- CuMn3N4 (I4/mmm), (001) surface: r²SCAN γ_surf 0.83 J/m^2
- MgSb2 (211) surface (#98): r2SCAN+rVV10 (remark: may be polar) γ_surf 0.61 J/m^2
- Ti2Nb (P6/mmm), (30-31) surface: r²SCAN γ_surf 2.17 J/m^2
- MnFeNi2B4 (111) surface (#25): r²SCAN γ_surf 2.04 J/m^2
- tricopper germanide (Cu3Ge) (#225), (211) surface: r²SCAN γ_surf 1.01 J/m^2
- Hf2TiNb3O9N3 (P21), (20-1) surface: r²SCAN γ_surf 1.52 J/m^2
- L10 CoNi (P4/mmm), (001) surface: r²SCAN γ_surf 2.66 J/m^2
- Pd3H2 (0001) surface (#167): r²SCAN γ_surf 0.68 J/m^2
- GaSnAsO6 (11-20) surface (#149): r²SCAN γ_surf 1.33 J/m^2
- Si3B4O12 (201) surface (#5): r2SCAN+rVV10 γ_surf 0.64 J/m^2
- orthorhombic perovskite samarium scandium oxide (121) surface: r²SCAN γ_surf 1.37 J/m^2
- Mg5In6 (C2/m), (120) surface: r²SCAN γ_surf 0.51 J/m^2
- TiTaB2 (210) surface (#11): r²SCAN γ_surf 3.24 J/m^2
- Ga2Te (P42/ncm), (100) surface: r²SCAN γ_surf 0.62 J/m^2
- HgIn2Te2 (10-1) surface (#11): r2SCAN+rVV10 (remark: perhaps lowered by a distortion) γ_surf 0.37 J/m^2
- Zr3NbN2 (Amm2), (113) surface: GGA-PBEsol γ_surf 2.44 J/m^2
- Ti2W3Mo5Re4 (P4/mmm), (112) surface: GGA-PBEsol γ_surf 3.46 J/m^2
- NaLiMo2O2Br2F8 (P-1), (110) surface: r2SCAN+rVV10 γ_surf 0.20 J/m^2
- α-zirconium (11-22) surface (#194): r2SCAN+D4 γ_surf 1.95 J/m^2; vs observed: Zr (α (hcp), P63/mmc): mean surface energy = 1.9 J/m²
- ZnSb2 (Pna21), (201) surface: r²SCAN γ_surf 0.46 J/m^2
- Pt5Zn4Ga (501) surface (#47): r²SCAN γ_surf 1.32 J/m^2
- MgIrIn (100) surface (#131): r²SCAN γ_surf 1.16 J/m^2
- dilead silicate (Pb2SiO4) (#14), (001) surface: r²SCAN γ_surf 0.20 J/m^2
- Ra2BiO4 (101) surface (#139): r²SCAN γ_surf 0.50 J/m^2
- AgZnPS4 (123) surface (#82): r2SCAN+rVV10 γ_surf 0.51 J/m^2
- FeNi2 (311) surface (#65): r²SCAN γ_surf 2.23 J/m^2
- Ca3Sc4O8 (100) surface (#212): r²SCAN γ_surf 0.85 J/m^2
- Be2NiO3 (101) surface (#115), non-spin-polarized: r²SCAN (remark: may be polar) γ_surf 1.58 J/m^2
- chalcopyrite CaGeN2 (110) surface: r²SCAN γ_surf 1.47 J/m^2
- CdAs4 (102) surface (#92): r2SCAN+rVV10 γ_surf 0.67 J/m^2
- C40 niobium disilicide (10-13) surface (#180): GGA-PBEsol γ_surf 2.51 J/m^2
- Sc8Co7Rh (111) surface (#221): r²SCAN γ_surf 2.14 J/m^2